DFT results

Formula & Symmetry & System & Theory & Result \\
\hline
FKNb$_{4}$O$_{5}$ & P4/mmm, #123 & - & SCAN & mean density of states in a window of roughly ±0.4 eV centred on E$_{F}$ 0.200 states/eV per atom \\
PdNi6In5 & Imm2 & +2% biaxial strain in the (001) plane, other dimensions held & DFT (PBEsol) & mean density of states in a window of roughly ±0.4 eV centred on E$_{F}$ 0.637 states/eV per atom; strain-induced change in total energy 10.61 meV atom⁻¹; mean in-plane normal stress in the tension-positive convention 5.085 GPa \\